Calculated properties

When a neutral La vacancy in La3Co2In4 (P3) (27-atom cell) is calculated with PBEsol, the maximum change in position of a host atom is 0.457 Å.